Computed values

compound & space group & system & functional & energy of substitution [eV] \\
\hline
monoclinic ordered AgGaS1.5Te0.5 & C2, no. 5 & tin-for-gallium substitution, 1 in 8 & PBEsol & 1.4 \\